Computed values

r2SCAN run on Ti2FeCoRh2Al2 [P-4m2] finished: plasma frequency = 2.18 eV, rms band velocity at the Fermi level = 3.76 ×10⁵ m/s, product of electrical resistivity ρ and carrier mean free path λ = 39.8 ×10⁻¹⁶ Ω m², lowest plasma frequency ω_p = 2.16 eV, maximum plasma energy ħω_p = 2.22 eV, resistivity–mean free path product along the best axis = 39.3 ×10⁻¹⁶ Ω m²
r2SCAN run on orthorhombic YMgB [Cmcm] finished: plasma frequency = 4.59 eV, rms band velocity at the Fermi level = 5.53 ×10⁵ m/s, product of electrical resistivity ρ and carrier mean free path λ = 14.1 ×10⁻¹⁶ Ω m², lowest plasma frequency ω_p = 3.68 eV, maximum plasma energy ħω_p = 5.80 eV, resistivity–mean free path product along the best axis = 9.11 ×10⁻¹⁶ Ω m²
r2SCAN run on YCoSn3 [Cmmm] finished: plasma frequency = 2.66 eV, rms band velocity at the Fermi level = 3.35 ×10⁵ m/s, product of electrical resistivity ρ and carrier mean free path λ = 25.3 ×10⁻¹⁶ Ω m², lowest plasma frequency ω_p = 2.04 eV, maximum plasma energy ħω_p = 3.22 eV, resistivity–mean free path product along the best axis = 17.4 ×10⁻¹⁶ Ω m²
r2SCAN run on monoclinic Y5NS5 [C2/m] finished: plasma frequency = 3.76 eV, rms band velocity at the Fermi level = 6.61 ×10⁵ m/s, product of electrical resistivity ρ and carrier mean free path λ = 23.8 ×10⁻¹⁶ Ω m², lowest plasma frequency ω_p = 3.29 eV, maximum plasma energy ħω_p = 4.21 eV, resistivity–mean free path product along the best axis = 19.8 ×10⁻¹⁶ Ω m²
r2SCAN run on hexagonal Hf3Al [P6_3/mmc] finished: plasma frequency = 2.22 eV, rms band velocity at the Fermi level = 2.71 ×10⁵ m/s, product of electrical resistivity ρ and carrier mean free path λ = 30.6 ×10⁻¹⁶ Ω m², lowest plasma frequency ω_p = 1.82 eV, maximum plasma energy ħω_p = 2.85 eV, resistivity–mean free path product along the best axis = 19.7 ×10⁻¹⁶ Ω m²
r2SCAN run on orthorhombic Nb4Zn [Fmmm] finished: plasma frequency = 6.16 eV, rms band velocity at the Fermi level = 5.58 ×10⁵ m/s, product of electrical resistivity ρ and carrier mean free path λ = 7.86 ×10⁻¹⁶ Ω m², lowest plasma frequency ω_p = 4.78 eV, maximum plasma energy ħω_p = 7.21 eV, resistivity–mean free path product along the best axis = 5.67 ×10⁻¹⁶ Ω m²
r2SCAN run on Mg6Pd5Sb [Immm] finished: plasma frequency = 4.97 eV, rms band velocity at the Fermi level = 7.39 ×10⁵ m/s, product of electrical resistivity ρ and carrier mean free path λ = 15.4 ×10⁻¹⁶ Ω m², lowest plasma frequency ω_p = 4.73 eV, maximum plasma energy ħω_p = 5.18 eV, resistivity–mean free path product along the best axis = 14.2 ×10⁻¹⁶ Ω m²
r2SCAN run on Au3Sb [Pm-3m] finished: plasma frequency = 7.00 eV, rms band velocity at the Fermi level = 10.9 ×10⁵ m/s, product of electrical resistivity ρ and carrier mean free path λ = 11.3 ×10⁻¹⁶ Ω m²
r2SCAN run on hexagonal LaYNi4Sn2 [P-6m2] finished: plasma frequency = 4.65 eV, rms band velocity at the Fermi level = 4.77 ×10⁵ m/s, product of electrical resistivity ρ and carrier mean free path λ = 11.9 ×10⁻¹⁶ Ω m², lowest plasma frequency ω_p = 3.79 eV, maximum plasma energy ħω_p = 5.02 eV, resistivity–mean free path product along the best axis = 10.3 ×10⁻¹⁶ Ω m²
r2SCAN run on Y4Ga2C [I4/mmm] finished: plasma frequency = 0.70 eV, rms band velocity at the Fermi level = 2.66 ×10⁵ m/s, product of electrical resistivity ρ and carrier mean free path λ = 311 ×10⁻¹⁶ Ω m², lowest plasma frequency ω_p = 0.53 eV, maximum plasma energy ħω_p = 0.96 eV, resistivity–mean free path product along the best axis = 171 ×10⁻¹⁶ Ω m²
r2SCAN run on BaRhCu [P-6m2] finished: plasma frequency = 2.04 eV, rms band velocity at the Fermi level = 3.66 ×10⁵ m/s, product of electrical resistivity ρ and carrier mean free path λ = 51.3 ×10⁻¹⁶ Ω m², lowest plasma frequency ω_p = 1.87 eV, maximum plasma energy ħω_p = 2.11 eV, resistivity–mean free path product along the best axis = 43.1 ×10⁻¹⁶ Ω m²
r2SCAN run on tetragonal SrPt4In6 [I-42m] finished: plasma frequency = 2.46 eV, rms band velocity at the Fermi level = 3.47 ×10⁵ m/s, product of electrical resistivity ρ and carrier mean free path λ = 30.6 ×10⁻¹⁶ Ω m², lowest plasma frequency ω_p = 2.37 eV, maximum plasma energy ħω_p = 2.63 eV, resistivity–mean free path product along the best axis = 27.4 ×10⁻¹⁶ Ω m²